Computed values

ωB97M-V//ωB97X-D3(BJ) run on gaseous AlCl(NMe2)2, name: chlorobis(dimethylamido)aluminium (remark: not checked against measurements) finished: IE_ad = 7.93 eV, adiabatic electron affinity E_ea = 0.11 eV, vertical electron detachment energy of the anion = 1.34 eV
ωB97M-V//ωB97X-D3(BJ) run on gaseous Cu(iPr-amd), name: (N,N'-diisopropylacetamidinato)copper (remark: not checked against measurements) finished: IE_ad = 6.68 eV